DFT results

compound, symmetry, system, functional, result
4H-SiC, P63mc, "Si-site vanadium neighboring C-site S, 4H polytype, charge 0, Cs but nearly C3v symmetry, atom: the defect's S, with 3 Si and 1 V as neighbours", HSE06 at r2SCAN's lattice, "single-atom (Einstein) wavenumber (stiffest axis, with all other atoms held) 410 cm-1"
GaSb, -, "(H(i) + H(i)) complex, charge 0, C1 but nearly Cs symmetry, atom: the other of the defect's two H, with 1 H as neighbours", r²SCAN, "single-atom (Einstein) wavenumber (stiffest axis, with all other atoms held) 2941 cm-1; single-atom (Einstein) wavenumber (middle axis, with all other atoms held) 461 cm-1; single-atom (Einstein) wavenumber (softest axis, with all other atoms held) 395 cm-1"